{"formula": "Rh4Y3B4C3", "sg": "I4/mmm", "xc": "r2SCAN meta-GGA", "bulk modulus K [GPa]": 192}
{"formula": "Rb2O2H2SeCl4", "sg": "Cmc21", "xc": "r2SCAN meta-GGA", "number of 4p electrons per rubidium atom in filled states": 6.0, "occupied Rb 4p band centre relative to the VBM [eV]": -8.59, "number of 2p electrons per oxygen atom in filled states": 4.9, "occupied O 2p band centre relative to the VBM [eV]": -3.10, "number of 1s electrons per hydrogen atom in filled states": 0.3, "occupied H 1s band centre relative to the VBM [eV]": -6.69}
{"formula": "Pt3Ru3Nb2", "sg": "Pmmm", "xc": "r2SCAN meta-GGA", "unscreened free-electron (Drude) plasma energy [eV]": 5.03, "lowest of the three principal unscreened plasma energies [eV]": 4.14, "first (lowest) plasmon energy [eV]": 13.03, "total solar absorptance of an opaque surface [%]": 36, "light transmittance τv of a 10 nm layer [%]": 8, "spectral width of the hyperbolic regime [eV]": 0.00}
{"formula": "Y6Ru2In", "sg": "Immm", "xc": "r2SCAN meta-GGA", "yttrium 4d density of states at the Fermi energy per eV per yttrium atom": 0.86, "ruthenium 4d density of states at the Fermi energy per eV per ruthenium atom": 0.53, "indium 5s density of states at the Fermi energy per eV per indium atom": 0.037, "indium 5p density of states at the Fermi energy per eV per indium atom": 0.39}
{"formula": "Be4KP3", "sg": "P4/mmm", "xc": "r2SCAN meta-GGA", "valence-band hole effective mass within the ab plane [mₑ]": 0.28, "c-axis hole effective mass [mₑ]": 21}
{"formula": "AgNi4La2P3", "sg": "P-4m2", "xc": "r2SCAN meta-GGA", "optical dielectric constant (real part, 633 nm)": 5.1, "imaginary part of the dielectric function at 633 nm": 15}
{"formula": "AuPdTi3", "sg": "I4mm", "xc": "r2SCAN meta-GGA", "titanium 3d density of states at the Fermi energy per eV per titanium atom": 0.59, "palladium 4d density of states at the Fermi energy per eV per palladium atom": 0.12, "gold 5d density of states at the Fermi energy per eV per gold atom": 0.051}
{"formula": "Co2LiP3O10", "sg": "P21/m", "xc": "r2SCAN+U", "elastic stiffness C46 [GPa]": 3.2}
{"formula": "La5Ga2Te", "sg": "I4/mcm", "xc": "r2SCAN meta-GGA", "Ga magnetic moment [μB]": -0.04}
{"formula": "RuY3B7", "sg": "Cmcm", "xc": "r2SCAN meta-GGA", "formation enthalpy [eV atom⁻¹]": -0.69}
{"formula": "CuCs5PoO2", "sg": "P4/mmm", "xc": "r2SCAN+rVV10", "shortest Cu–O distance [Å]": 1.78, "shortest Cs–O distance [Å]": 2.96, "shortest Cs–Po distance [Å]": 3.98}
{"formula": "Ag7Cu3", "sg": "Cm", "xc": "r2SCAN meta-GGA", "calculated E_gap [eV]": 0.00}